DFT results

At the r²SCAN+rVV10 level, the band of the O-H stretch of OH bonded to Hf and Si (one mode per cell) at the reacting site after the step Hf-O-H* + Hf(NMe2)4 → Hf-O-Hf(NMe2)3* + HNMe2 (earlier: HfCl4 binds at O-H and loses Cl as HCl, then H2O replaces the grafted group's Cl with OH, releasing HCl (three times)) on α-cristobalite SiO2(101) with 4.9 single silanols per nm² (1.6 nm² cell) (remark: the product may have lower forms) shows a mean bond distance of the stretching bonds of 0.975 angstrom and a longitudinal interatomic force constant (Cartesian IFC) of the bond of 44.2 eV/Å².

According to DFT (r2SCAN), an O atom (bonded to 1 In, 1 Ga and 1 Zn; 3.33 Å from the defect) at an O vacancy with one H 3.6 Å away (charge -1; as H on metal; the missing O was bonded to 2 In and 1 Zn; the metals nearest to the vacant site are Zn at 1.4 Å, Ga at 1.5 Å, In at 2.4 Å, Zn at 2.9 Å and Zn at 3.5 Å) in amorphous InGaZnO4 (cooled at 3 K/ps) (remark: such values missed their lab check; a learned potential made the glass; metals trap two of the electrons, and in HSE06 such forms are almost never as stable as charge +1) has a ¹⁷O QCC (C_Q) of 5.19 MHz and an EFG tensor asymmetry of 0.51.

At the TASK level, O_i near the a-HfO<sub>2</sub>/a-InGaZn<sub>4</sub>O<sub>7</sub> interface (1.6 Å into amorphous HfO<sub>2</sub> from interface 2, bonded to 1 O at charge +2 and to 1 Hf + 1 In + 2 Zn at charge -2) (remark: one site in one model; shallow levels aren't counted; the defect moves or rebonds away from this site; its depth differs with its charge) shows a stable charge state at the VBM of amorphous InGaZn<sub>4</sub>O<sub>7</sub> of 2 e and an equilibrium charge state at E<sub>F</sub> = E<sub>C</sub> in a-InGaZn<sub>4</sub>O<sub>7</sub> of -2 e.

At the hybrid DFT (HSE06) level, an O vacancy in amorphous In-Si-Zn oxide (In:Si:Zn = 3:1:2) (mean over sites, Fermi level at the conduction band minimum, against ½O2) (remark: a learned potential made the glass; not checked against measurements) shows a defect formation energy, q = +2 of 2.96 eV.

At the r²SCAN+rVV10//rev-vdW-DF2 level, the reaction RhO(EtCp)* → RhO* + (EtCp)* on Rh(100) (remark: the same calculation in rev-vdW-DF2 missed its lab check; a bond is so stretched that an adsorbate may be little more than its pieces; further bonds break past the saddle) shows an energy barrier for the surface reaction from the adsorbed initial state of 0.51 eV.

According to DFT (r2SCAN), an In atom (bonded to 6 O; 2.60 Å from the defect) at interstitial H (charge -1; as a hydroxyl; nearest metals In at 2.6 Å, Zn at 2.6 Å, In at 2.7 Å, Ga at 2.8 Å and Ga at 3.0 Å) in amorphous multicomponent oxide with In, Ga and Zn cations in a mole ratio of 3:2:1 (remark: such values missed their lab check, which had only other elements; a learned potential made the glass; it may ionize in a larger cell; metals trap two of the electrons, and in HSE06 such forms are almost never as stable as charge +1) has a ¹¹⁵In quadrupolar coupling constant C_Q of 195 MHz and an EFG tensor asymmetry of 0.47.

At the B3LYP-D4/C-PCM with 12 explicit outer waters level, the monocation [Zr(C<sub>2</sub>H<sub>3</sub>O<sub>2</sub>)(OH)<sub>2</sub>(H<sub>2</sub>O)<sub>5</sub>]⁺ in water solution (dodecahedral, singlet, ligand bound by 1 carboxyl O; ligand, in any protonation state: acetate) shows an average Zr–O(carboxyl) bond length of 2.159 angstrom, an average zirconium–hydroxide bond distance of 2.083 angstrom, an average zirconium–water bond length of 2.331 angstrom, a total number of HBs donated to the outer solvating waters of 10 and a number of solute–outer water hydrogen bonds with the solute as acceptor of 5.

According to HSE06 on r²SCAN geometries, a Zn atom (bonded to 4 O; 3.92 Å from the defect) at an O vacancy with one H 2.6 Å away (charge -1; as H on metal; the missing O was bonded to 4 Zn; the metals nearest to the vacant site are Zn at 1.5 Å, Zn at 1.6 Å, Zn at 1.8 Å, Zn at 2.1 Å and Zn at 3.5 Å) in amorphous oxide of Ga and Zn in the atomic ratio 1:2 (remark: such values missed their lab check; a learned potential made the glass; metals trap two of the electrons, and in HSE06 such forms are almost never as stable as charge +1) has a ⁶⁷Zn NMR quadrupolar coupling parameter C_Q of 36.2 MHz.

According to harmonic transition-state theory on rev-vdW-DF2, the reaction Hf(HN(CH3)2)(N(CH3)2)(NH2)(Cp)* → Hf(N(CH3)2)(NH2)(Cp)* + HN(CH3)2* on Hf/N-terminated HfN(100) (remark: this method missed its lab check on barriers; the barrier may be far too high, as the path may not begin at the reactant's lowest pose; no saddle, as the path falls straight to the products) has a base-10 logarithm of the forward reaction rate constant in s⁻¹ at 200 °C of 7.9, a base-10 logarithm of the forward reaction rate constant in s⁻¹ at 300 °C of 8.9, a base-10 logarithm of the forward reaction rate constant in s⁻¹ at 400 °C of 9.6 and a log10 of the site-normalized backward rate constant in s⁻¹ at unit coverages, 300 °C of 1.9.

According to HSE06-D3(BJ)//r²SCAN+rVV10, the etch step (*Si)2(*SiCl)SiCl + FNO(g) → (*Si)(*SiCl)SiClF + *Si(NO) (FNO breaking the Si-Si back bond) on Cl-terminated Si(100)-(2×1) (one Cl per dimer atom) (1.18 nm² slab model) (remark: not checked against measurements) has an E<sub>ads</sub> of the reactant (negative if bound) of 0.05 eV.

According to LC-ωPBE-D3(BJ)/SMD//B3LYP-D4, the aqueous oxidation of the Si-Si bond of SiH2(SiH3)-SiH3 (a cluster model of silicon) by H2O2 (1 further explicit water, etchant at 1 mol/L, multistep oxidation) (remark: this method missed its lab check) has an overall free-energy barrier ΔG‡ (25 °C, largest climb from the reactants or any earlier minimum) of 150.7 kJ/mol and a base-10 logarithm of the per-bond Eyring rate in s⁻¹ at 25 °C and an etchant concentration of 1 mol L⁻¹ of -13.6.

At the RPBE on r²SCAN geometries level, vacancy-mediated migration of Na in titanium in P6<sub>3</sub>/mmc, #194 (on the Ti sublattice, in a pair with one Ti vacancy) (remark: the same calculation in r2SCAN missed its lab check on differences between solutes; a structure wasn't relaxed in its final electronic state) shows an activation energy of diffusion with equilibrium vacancies of 2.45 eV and a Q at fixed vacancy concentration of 0.36 eV.

According to harmonic transition-state theory on rev-vdW-DF2, the reaction Ru(chd)(CO)3* + O* → Ru(cyclo[CH2CHCHCHCHCH])(CO)3* + OH* on Ru(10-15) (chd: 1,3-cyclohexadiene) (remark: this method missed its lab check on barriers; the barrier may be far too high, as the path may not begin at the reactant's lowest pose) has a 200 °C forward rate constant per site at unit coverages, log10(k/s⁻¹) of -5.1, a 300 °C forward rate constant per site at unit coverages, log10(k/s⁻¹) of -2.1 and a 400 °C forward rate constant per site at unit coverages, log10(k/s⁻¹) of 0.1.

At the PBEsol with a finer k-mesh on r²SCAN+rVV10 geometries level, a capacitor at V = 0 (film: wurtzite Al<sub>0.67</sub>Sc<sub>0.33</sub>N (0001), both electrodes: TiN (111) with Ti termination) (8 cation planes thick, ordered alloy with zigzag chains of the rarer cation, rock-salt TiN strained to fit the film, abrupt single-domain model, with 1/3 N removed and 1/3 O added for each outermost cation at its top interface, polarized away from the top interface) (remark: not checked against measurements; the electrode is strained by up to 5.6%; includes any change in the interface's reconstruction) shows a change in total energy upon N replacement at the stoichiometric interface, relative to N<sub>2</sub> and O<sub>2</sub> at 0 K, uncorrected of -1.91 eV per N replaced.

At the DFT (PBEsol) level, In at the Σ9 (111)/(-1-15)[1-10] asymmetric tilt grain boundary in fcc Cu (one solute atom per 1.00 nm²) (remark: only its sign in r2SCAN was checked against measurements) shows a solute-induced change in the work of separation per solute atom in the Rice-Wang model, lowest-energy site on either fracture surface (negative = embrittling) of -0.62 eV.

According to HSE06-D3(BJ) on r²SCAN+rVV10 geometries, one S atom on isolated single-layer graphene with a 6-atom vacancy of one ring (atom at the site where it lands) has a largest antiparallel local magnetic moment (magnitude, within the PAW sphere) of 0.57 μB and a largest per-atom magnetic moment, absolute size within its PAW sphere of 0.57 μB.